compound; system; theory; remark; result
splitting of surface-bound SiN into adsorbed nitrogen and silicon atoms on Rh(211); -; optB88-vdW//rev-vdW-DF2; the same calculation in rev-vdW-DF2 missed its lab check; activation barrier from the adsorbed reactant 0.77 eV
reaction CoCp(CO)2* → CoCp(CO)* + CO* on Co/Si-terminated CoSi(100); -; optB88-vdW//rev-vdW-DF2; the same calculation in rev-vdW-DF2 missed its lab check; "activation barrier from the adsorbed reactant 0.36 eV; energy of the transition state relative to the gas-phase reactant -1.91 eV"
CCN(a) → C2(a) + N(a) on the Ir(111) facet; -; rev-vdW-DF2; this method missed its lab check; activation barrier from the adsorbed reactant 2.42 eV
Ti(NH3)I(a) → TiI(a) + NH3(a), TiN(100), N/Ti termination; -; r2SCAN+rVV10//rev-vdW-DF2; the same calculation in rev-vdW-DF2 missed its lab check; activation barrier from the adsorbed reactant 0.45 eV
dissociation step c-CH(SiH)CHCHCHCH(ad) → c-C5H5(ad) + SiH(ad) on the Si-terminated (011) face of MnP-structured RhSi (axis convention b < a < c); -; rev-vdW-DF2; this method missed its lab check; activation barrier from the adsorbed reactant 0.65 eV
on Ru(10-11), the step BH2OC(CH3)(CHC(CH3)(O))(a) → acac(a) + BH2(a); acac: acetylacetonate; optB88-vdW//rev-vdW-DF2; the same calculation in rev-vdW-DF2 missed its lab check; "activation barrier from the adsorbed reactant 0.81 eV; energy of the transition state relative to the gas-phase reactant -1.94 eV"
reaction Si2H6* → 2 SiH3* on Si-terminated C54-TiSi2(111) precovered with 8.8 Si per nm²; in-plane cell area 1.36 nm²; RPBE//rev-vdW-DF2; the reactant is unbound in this method, so this means little; activation barrier from the adsorbed reactant 1.11 eV
the reaction NH* → H* + N* on Mo(321); -; optB88-vdW//rev-vdW-DF2; the same calculation in rev-vdW-DF2 missed its lab check; activation barrier from the adsorbed reactant 1.03 eV